Simulation summary

Al_Rh in RhSi(011) (structure type MnP, Si termination, depth 3.3 Å), lattice constants ordered b < a < c
functional: r2SCAN+rVV10 on rescaled rev-vdW-DF2 geometries
remark: the same calculation in rev-vdW-DF2 missed its lab check on pure metals
E_f(Al_Rh) with respect to solid Al and Rh: 1.55 eV

W [Im3̄m, No. 229], Mo(W) defect
functional: PBEsol on r2SCAN geometries
remark: not checked against measurements
solution energy of Mo relative to bulk Mo: -0.01 eV

bcc W(110) / 7 atomic planes of N-terminated rock-salt TiN(111) / hcp Ru(0001) junction, films in order from the bottom, supercell of 10/9/12 surface cells, strained ≤ 3.1% to match, close-packed rows of each film at 0° then 29° to those of the film below
functional: LAK + Landauer transport
remark: the same calculation in r2SCAN missed its lab check on sharp joins of pure metals; an idealized interface
AR: 2.70 fΩ m²
average electron reflection coefficient, incident from the bottom W: 60.2 %
average reflection probability R for electrons incident from the upper Ru side: 84.4 %
Landauer conductance divided by cross-sectional area: 0.2680 ×10¹⁵ S/m²

bare Si(100) in the p(2×2) buckled-dimer reconstruction, C atom (in CH3In; bonded to 3 H and In) of reacted InMe3 (split into CH3In (on Si) and 2 × CH3 (on Si)), areal coverage of 0.85 per square nanometer
functional: r2SCAN ΔSCF on r2SCAN+rVV10 geometries
remark: not checked against measurements; other products may be lower
ΔE_B(C 1s) relative to gas-phase TMIn (C bound to 3 H and In): -0.76 eV
initial-state part of the C 1s shift (relative to C bonded to 3 H and In in gaseous InMe3): 1.25 eV
final-state (screening) part of the C 1s shift (relative to C bonded to 3 H and In in gaseous InMe3): -2.01 eV

gas-phase reaction MoCpMe(CO)3 → MoCp(CO)3 + Me
functional: a collision-limit estimate on ωB97M(2)//PBE0-D3(BJ)
remark: not checked against measurements
upper limit of log10 k∞ (k∞ in s⁻¹) at 200 °C: -3.7
upper limit of log10 k∞ (k∞ in s⁻¹) at 300 °C: 0.2
upper limit of log10 k∞ (k∞ in s⁻¹) at 400 °C: 2.9

hydroxylated monoclinic ZrO₂(1̄11) surface (4.5 bridging OH/nm²), C atom (in C4H12NSi; bonded to 3 H and C; one of 2 alike) of the adsorbed product of the step O-H* + SiH2(NEt2)2 → O-SiH2(NEt2)* + HNEt2, areal coverage of 0.75 per square nanometer
functional: r2SCAN on r2SCAN+rVV10 geometries
remark: the product may have lower forms
Q_Bader of C (ground state): 0.02 e
atoms-in-molecules (AIM) charge on C with the core vacancy present and its charge counted: -1.11 e
core-hole-induced increase in the adsorbate's Bader electron count (overestimates CT): 0.10
difference between the highest and lowest initial-state C 1s shifts of like atoms: 0.25 eV

O–Lu pair (neutral atoms, isolated), classical trajectories on the repulsive branch of the lowest potential curve found, at the stated c.m. energy
functional: scalar-relativistic MP2
remark: not checked against measurements
MTCS at 100 eV: 2.65 Å²
MTCS at 300 eV: 1.68 Å²
MTCS at 1000 eV: 0.891 Å²
MTCS at 3000 eV: 0.434 Å²

hydroxylated monoclinic HfO2(-111), with 2.3 terminal OH and 2.3 bridging OH per nm², band of the antisymmetric C-H stretch of CH3 bonded to O (6 modes per cell) at the reacting site after the step O-H* + Hf(OMe)4 → O-Hf(OMe)3* + MeOH, 1.3 nm² cell
functional: r2SCAN+rVV10
remark: not checked against measurements; the product may have lower forms
infrared intensity per cell for polarization perpendicular to the surface: 17 km/mol

gaseous Fe(CO)2, name: dicarbonyliron
functional: CCSD(T)//ωB97X-D3(BJ)
remark: not checked against measurements; a ground state's spin is unsure; spin-contaminated
vertical electron detachment energy of the anion: 0.90 eV

gaseous IrMeF2, name: difluoro(methyl)iridium
functional: ωB97X-D3(BJ)
ZPE: 1.111 eV
lowest harmonic wavenumber ν̃_min: 112 cm⁻¹
highest harmonic frequency: 3183 cm⁻¹

amorphous InZnO_x (In/Zn = 1/2), Zn atom (bonded to 4 O; 2.34 Å from the defect) at interstitial H (charge -1; as a hydroxyl; nearest metals Zn at 2.3 Å, Zn at 2.6 Å, Zn at 2.6 Å, Zn at 2.6 Å and Zn at 2.7 Å)
functional: r²SCAN
remark: not checked against measurements; a learned potential made the glass; it may ionize in a larger cell; metals trap two of the electrons, and in HSE06 such forms are almost never as stable as charge +1; without the cell's charged background, about 0.2 eV higher per unit of positive charge; with the core hole its sign may differ
Zn 1s binding energy shift in the initial-state approximation, relative to the Zn mean in the pristine film: 0.24 eV
initial-state Zn 1s core-level binding energy shift relative to the same atom in the defect-free structure: 0.28 eV

a-In–Ga–Zn–O with cation ratio In:Ga:Zn = 2:1:1, In atom (bonded to 5 O at 2.07 to 2.48 Å), quenched structure 6, no defects
functional: r²SCAN
remark: such values missed their lab check, which had only other elements; a learned potential made the glass; the sign means little, as η is near 1
¹¹⁵In NMR quadrupolar coupling parameter C_Q: 227 MHz
asymmetry parameter η of the electric field gradient tensor: 0.97

Zr–Pb pair (neutral atoms, isolated), spin-polarized (unrestricted), lowest state found
functional: scalar-relativistic PBE0
remark: unlike r2SCAN's
twice the total spin projection (2S_z) at 2.4 Å: 0.00

an isolated pair of neutral Sc and Os atoms, lowest electronic state found, classical scattering by the repulsive part of the potential, by centre-of-mass energy
functional: scalar-relativistic CCSD(T)
remark: not checked against measurements
MTCS at 100 eV: 3.97 Å²
MTCS at 300 eV: 2.61 Å²
MTCS at 1000 eV: 1.50 Å²

regular In–O bond near the a-SiO₂/a-InGaZnO₄ interface (model 2), 0.4 Å into the amorphous SiO2 from interface 1, total charge 0, reaction: among the atoms of In-O + HCl, a step that breaks In-O, In-O and In-O and forms In-O, In-O, In-Cl and Zn-O
functional: HISS
remark: one path at one site in one model; an end point may not be fully relaxed; may include a change elsewhere in the stack; the path dips below its end; not checked against measurements
ΔE_rxn: 0.14 eV

amorphous phase of InGaZnO₄ (270 K/ps quench), Ga atom (bonded to 4 O at 1.83 to 1.89 Å), quenched structure 1, no defects
functional: HSE06 on r2SCAN geometries
remark: such values missed their lab check; a learned potential made the glass; the sign means little, as η is near 1
NQCC C_Q for Ga-71: 13.4 MHz

gas-phase ion-pair formation e⁻ + V(O)Me → VO⁺ + CH3⁻ + e⁻
functional: CCSD(T)//ωB97X-D3(BJ)
remark: not checked against measurements; some of this molecule's thresholds have a large triples correction
0 K thermochemical limit for the reaction: 9.60 eV

gas-phase reaction LaCp2(OiPr) → LaCp2 + OiPr
functional: ωB97M-V//PBE0-D3(BJ)
remark: not checked against measurements
bond strength as the dissociation enthalpy at T = 298 K: 484.1 kJ/mol
reaction free energy at 298 K and 1 bar: 441 kJ/mol
reaction free energy at 500 K and 1 bar: 408 kJ/mol
reaction free energy at 700 K and 1 bar: 375 kJ/mol

bare (111)-oriented copper surface, N atom (bonded to 2 O) of intact adsorbed NO2, areal coverage of 1.14 per square nanometer
functional: r2SCAN on r2SCAN+rVV10 geometries
Q_Bader of N (ground state): 0.64 e
atoms-in-molecules (AIM) charge on N with the core vacancy present and its charge counted: 0.07 e
core-hole-induced increase in the adsorbate's Bader electron count (overestimates CT): 1.03

Br–W pair (neutral atoms, isolated), classical trajectories on the repulsive branch of the lowest potential curve found, at the stated c.m. energy
functional: scalar-relativistic ωB97M-V
remark: not checked against measurements
MTCS at 100 eV: 4.93 Å²
MTCS at 300 eV: 3.15 Å²
MTCS at 1000 eV: 1.76 Å²
MTCS at 3000 eV: 0.982 Å²

gas-phase protolysis Ni(CH2CHCH2)Cp + HCl → NiCpCl + CH3CHCH2
functional: PW6B95-D3(BJ)//ωB97X-D3(BJ)
remark: the same calculation in ωB97M-V missed its lab check on activation energies
ΔH‡(298 K) relative to separated reactants on the triplet surface: 71.2 kJ/mol

zincite (ZnO), Hᵢ defect, q = +1
functional: GGA-PBEsol
remark: its small supercell probably lowers the symmetry
d_NN(H–O): 0.98 Å
d_NN(H–Zn): 2.05 Å
H–Zn distance (2nd to 4th nearest Zn atoms): 2.47 Å

NiAl [Pm3̄m, No. 221], Oᵢ defect, another low-energy site, O with 2 Al and 4 Ni neighbors, 1.43 Å from the nearest ideal Al lattice position
functional: r²SCAN
energy quantum of the softest of the three localised oxygen vibrations with the host held fixed: 10 meV
O vibrational energy ħω (middle of three modes, frozen host lattice): 10 meV
highest of the three localised-mode energies of oxygen (frozen host): 105 meV

ZrO₂ in the tetragonal P42/nmc structure with Sc replacing 6.25% of the cations, charge-balanced by vacancies on 1.56% of the O sites, lattice-matched to the polar phase's (111) plane under +2% biaxial strain, own minimum-energy orientation, cation disorder from a single Zr₃₀Sc₂O₆₃ SQS
functional: r2SCAN+rVV10
remark: not checked against measurements; the tetragonal cell is distorted, and is tetragonal only on average
pseudocubic short-axis length: 5.107 Å
median of the three pseudocubic lattice parameters: 5.125 Å
pseudocubic long-axis length: 5.230 Å